| crystal | theory | shortest distance to an Mo atom at the most stable adsorption site [Å] | Δz from the clean surface's topmost atom, at the most stable binding site [Å] | QTAIM (Bader) charge at the minimum-energy site [e] | adatom local spin magnetic moment, magnitude, by Hirshfeld analysis at the energetically most favourable site [μ_B] |
|---|---|---|---|---|---|
| single Cu adatom on 3% biaxially tensile-strained Mo(110) | r2SCAN+rVV10 | 2.49 | 1.81 | -0.32 | 0.00 |